amorphous hydrogenated silicon-rich nitride (SiN:H) with 13 atomic percent hydrogen (simulation cell Si$_{52}$N$_{56}$H$_{16}$), reaction Si-Si + HF → Si-F + H-Si of one molecule with one Si-Si bond, at one 2.41 Å bond picked as typical, with the attacked Si bonded to 1 H, 2 N and 1 Si, and the leaving Si to 3 N and 1 Si at angles of 107°, 110° and 111° to the bond, at the transition state by r2SCAN+rVV10 (remark: the glass is a bond-switching model; other bonds change too) → q$_{Bader}$(attacked Si) 2.71 e, atoms-in-molecules (AIM) net charge of the leaving silicon 2.68 e, q$_{Bader}$(F of the molecule) -0.74 e, partial charge (Bader) on the transferred H -0.26 e
methyl-terminated OSG (SiCOH) with Me/Si ≈ 0.67 (Si$_{27}$C$_{18}$O$_{45}$H$_{54}$ cell), reaction Si-CH3 + HCl → Si-Cl + CH4 of one molecule with one Si-CH3 bond, at one 1.85 Å bond picked for a low product, with the attacked Si bonded to 3 O and 1 C, and the leaving C to 3 H and 1 Si at angles of 111°, 111° and 111° to the bond, with the molecule beside it, before it reacts by r2SCAN+rVV10 (remark: the glass is a bond-switching model) → q$_{Bader}$(attacked Si) 3.16 e, atoms-in-molecules (AIM) net charge of the leaving carbon -0.79 e, q$_{Bader}$(Cl of the molecule) -0.41 e, partial charge (Bader) on the transferred H 0.39 e
non-crystalline SiBCN with 8 atom % H (represented by Si$_{28}$B$_{24}$N$_{54}$C$_8$H$_{10}$), reaction Si-C + NH3 → Si-NH2 + H-C of one molecule with one Si-C bond, at one 1.81 Å bond picked as typical, with the attacked Si bonded to 2 N and 2 C, and the leaving C to 2 B and 2 Si at angles of 81°, 104° and 132° to the bond, with the molecule beside it, before it reacts by r2SCAN+rVV10 (remark: the glass is a bond-switching model) → q$_{Bader}$(attacked Si) 2.94 e, atoms-in-molecules (AIM) net charge of the leaving carbon -2.72 e, q$_{Bader}$(N of the molecule) -1.22 e, partial charge (Bader) on the transferred H 0.43 e
hydrogenated amorphous silicon carbide (SiC:H) with 42% H (modelled as Si40C44H60), reaction Si-C + H2 → Si-H + H-C of one molecule with one Si-C bond, at one 2.1 Å bond picked for a low product, with the attacked Si bonded to 4 C, and the leaving C to 4 Si at angles of 98°, 109° and 128° to the bond, at the transition state by r2SCAN+rVV10 (remark: the glass is a bond-switching model; other bonds change too) → q$_{Bader}$(attacked Si) 2.58 e, atoms-in-molecules (AIM) net charge of the leaving carbon -2.48 e, QTAIM charge of the molecule's attacking H atom -0.34 e, partial charge (Bader) on the transferred H 0.05 e
amorphous organosilicate dielectric (SiCOH) averaging 0.33 methyl groups per silicon atom (simulated as Si$_{30}$C$_{10}$O$_{55}$H$_{30}$), reaction Si-CH3 + HCl → Si-Cl + CH4 of one molecule with one Si-CH3 bond, at one 1.83 Å bond picked as typical, with the attacked Si bonded to 3 O and 1 C, and the leaving C to 3 H and 1 Si at angles of 110°, 110° and 112° to the bond, before the molecule comes by r2SCAN+rVV10 (remark: the glass is a bond-switching model) → q$_{Bader}$(attacked Si) 3.15 e, atoms-in-molecules (AIM) net charge of the leaving carbon -0.78 e
hydrogenated amorphous SiCN with 39 atomic percent hydrogen (simulated as Si$_{36}$N$_{22}$C$_{28}$H$_{54}$), reaction Si-C + HCl → Si-Cl + H-C of one molecule with one Si-C bond, at one 1.89 Å bond picked for a low transition state and for a low product, with the attacked Si bonded to 1 H, 1 N and 2 C, and the leaving C to 1 H and 3 Si at angles of 90°, 110° and 146° to the bond, with the molecule beside it, before it reacts by r2SCAN+rVV10 (remark: the glass is a bond-switching model) → q$_{Bader}$(attacked Si) 2.83 e, atoms-in-molecules (AIM) net charge of the leaving carbon -2.11 e, q$_{Bader}$(Cl of the molecule) -0.37 e, partial charge (Bader) on the transferred H 0.32 e
BPSG dielectric containing three boron and two phosphorus atoms per 14 silicon atoms (represented by Si$_{28}$B$_6$P$_4$O$_{75}$), reaction Si-O + HF → Si-F + H-O of one molecule with one Si-O bond, at one 1.61 Å bond picked as typical, with the attacked Si bonded to 4 O, and the leaving O to 2 Si at an angle of 150° to the bond, with the molecule beside it, before it reacts by r2SCAN+rVV10 (remark: the glass is a bond-switching model) → q$_{Bader}$(attacked Si) 3.27 e, atoms-in-molecules (AIM) net charge of the leaving oxygen -1.63 e, q$_{Bader}$(F of the molecule) -0.79 e, partial charge (Bader) on the transferred H 0.75 e
organosilicate glass (SiCOH) with 25% of the bridging O atoms replaced by CH$_2$ (Si$_{32}$C$_{16}$O$_{48}$H$_{32}$ supercell), reaction Si-O + HF → Si-F + H-O of one molecule with one Si-O bond, at one 1.62 Å bond picked for a low product, with the attacked Si bonded to 4 O, and the leaving O to 2 Si at an angle of 162° to the bond, at the transition state by r2SCAN+rVV10 (remark: the glass is a bond-switching model) → q$_{Bader}$(attacked Si) 3.27 e, atoms-in-molecules (AIM) net charge of the leaving oxygen -1.56 e, q$_{Bader}$(F of the molecule) -0.81 e, partial charge (Bader) on the transferred H 0.69 e
vitreous Si$_2$N$_2$O, reaction Si-N + H2O → Si-OH + H-N of one molecule with one Si-N bond, at one 1.87 Å bond picked for a low product, with the attacked Si bonded to 1 O and 3 N, and the leaving N to 3 Si at angles of 89° and 153° to the bond, with the molecule beside it, before it reacts by r2SCAN+rVV10 (remark: a learned potential made the glass) → q$_{Bader}$(attacked Si) 3.10 e, atoms-in-molecules (AIM) net charge of the leaving nitrogen -2.27 e, q$_{Bader}$(O of the molecule) -1.27 e, partial charge (Bader) on the transferred H 0.64 e
hydrogenated amorphous SiCN with 21 atomic percent hydrogen (simulated as Si$_{46}$N$_{32}$C$_{26}$H$_{28}$), reaction Si-C + H2O → Si-OH + H-C of one molecule with one Si-C bond, at one 1.92 Å bond picked as typical, with the attacked Si bonded to 1 H, 1 N and 2 C, and the leaving C to 4 Si at angles of 97°, 111° and 119° to the bond, at the transition state by r2SCAN+rVV10 (remark: the glass is a bond-switching model) → q$_{Bader}$(attacked Si) 2.90 e, atoms-in-molecules (AIM) net charge of the leaving carbon -2.52 e, q$_{Bader}$(O of the molecule) -1.37 e, partial charge (Bader) on the transferred H 0.46 e
hydrogenated amorphous silicon nitride (SiN:H) with 20% H (modelled as Si44N62H26), reaction Si-N + NH3 → Si-NH2 + H-N of one molecule with one Si-N bond, at one 1.72 Å bond picked as typical, with the attacked Si bonded to 4 N, and the leaving N to 3 Si at angles of 123° and 147° to the bond, with the molecule beside it, before it reacts by r2SCAN+rVV10 (remark: the glass is a bond-switching model) → q$_{Bader}$(attacked Si) 3.11 e, atoms-in-molecules (AIM) net charge of the leaving nitrogen -2.32 e, q$_{Bader}$(N of the molecule) -1.26 e, partial charge (Bader) on the transferred H 0.41 e
FSG dielectric (SiOF) with [F] = 7 at.% (Si$_{36}$F$_8$O$_{68}$), reaction Si-F + NH3 → Si-NH2 + HF of one molecule with one Si-F bond, at one 1.58 Å bond picked as typical, with the attacked Si bonded to F at 1.58, O at 1.60, O at 1.62 and O at 1.62 Å, and the leaving F to 1 Si, before the molecule comes by r2SCAN+rVV10 (remark: the glass is a bond-switching model) → q$_{Bader}$(attacked Si) 3.28 e, atoms-in-molecules (AIM) net charge of the leaving fluorine -0.84 e